Formula, Symmetry, Case, Theory, Result
SrMn2Bi2, #139, at 0.5 GPa, r²SCAN+rVV10, largest spin moment on one atom 4.309 μB
SnTaF6, #225, -, PET-OMat-S (machine-learned potential), bulk modulus 45 GPa